aqueous cleavage of the Ge-Ge bond of Ge(OH)2-Ge on an edge of a ten-atom cage cut from germanium and capped with H, as on a (100) face (a cluster model of germanium) by HF, 3 further explicit waters, etchant at 1 mol/L, associative path by PBE0-D3(BJ)/SMD//B3LYP-D4 (remark: this method missed its lab check; the change with temperature is unreliable; ωB97M-V's barriers for Ge and SiGe are far above those from measured etch rates) -> log10 of the Eyring rate per bond in s⁻¹ (80 °C, 1 mol/L of etchant) -6.6
oxidation of the Ge–H bond in GeH$_{3}$-H by peracetic acid in aqueous solution, 3 further explicit waters, etchant at 1 mol/L, one-step oxidation by ωB97M-V/C-PCM//B3LYP-D4 (remark: this method missed its lab check; the change with temperature is unreliable; B3LYP-D4 and ωB97M-V disagree, so the saddle may be misplaced; probably too high, as this functional overestimates saddles with a long O-O bond; ωB97M-V's barriers for Ge and SiGe are far above those from measured etch rates) -> log10 of the Eyring rate per bond in s⁻¹ (80 °C, 1 mol/L of etchant) -9.9